Calculated properties

* tetragonal ZrSiO₄ (zirconium silicate) (space group #141), O monovacancy adjacent to H in an interstitial position (V(O)–Hᵢ), charge -2, spin 1/2, about C1 symmetry, nucleus: H with 2 Zr at 1.87 to 2.02 Å, 1 Si at 2.01 Å and 1 O at 2.12 Å, part of the defect, 1.87 Å from the atom with the most spin: PBEsol on HSE06 geometries isotropic ¹H HFCC a_iso -9.79 MHz, ¹H dipolar hyperfine coupling T (A∥ = a_iso + 2T) -5.46 MHz, Voronoi atomic spin population ρ 0.105 electrons
* antiferrodistortive STO, Mg atom occupying a Ti lattice site adjacent to H in an interstitial position (Mg(Ti)–Hᵢ), charge 0, spin 1/2, about C1 symmetry, nucleus: H with 1 O at 0.97 Å, 1 Mg at 2.00 Å and 2 Sr at 2.43 to 2.44 Å, part of the defect, 2.69 Å from the atom with the most spin: HSE06 hybrid DFT (remark: this charge is never the stable one; some of the distortion may be the host's own) isotropic ¹H HFCC a_iso 0.18 MHz, ¹H dipolar hyperfine coupling T (A∥ = a_iso + 2T) 2.86 MHz, Voronoi atomic spin population ρ -0.001 electrons
* ordered Hf₀.₅Zr₀.₅O₂ (space group #7), Al atom occupying a Zr lattice site adjacent to H in an interstitial position (Al(Zr)–Hᵢ), polar orthorhombic phase, Hf and Zr in alternate (001) planes, charge +1, spin 1/2, about C1 symmetry, nucleus: H with 1 O at 0.98 Å and 1 Hf at 2.46 Å, part of the defect, 3.36 Å from the atom with the most spin: DD-PBE0 on HSE06 geometries (remark: a lower, rearranged state exists) isotropic ¹H HFCC a_iso 0.28 MHz, ¹H dipolar hyperfine coupling T (A∥ = a_iso + 2T) 1.80 MHz, Voronoi atomic spin population ρ 0.001 electrons
* monoclinic hafnia, Sc atom occupying a Hf lattice site adjacent to H in an interstitial position (Sc(Hf)–Hᵢ), charge -1, spin 1/2, about C1 symmetry, nucleus: H with 1 O at 0.99 Å, 1 Hf at 2.35 Å and 1 Sc at 2.38 Å, part of the defect, 2.35 Å from the atom with the most spin: DD-PBE0 on HSE06 geometries (remark: this charge is never the stable one) isotropic ¹H HFCC a_iso -10.6 MHz, ¹H dipolar hyperfine coupling T (A∥ = a_iso + 2T) 11.6 MHz, Voronoi atomic spin population ρ 0.175 electrons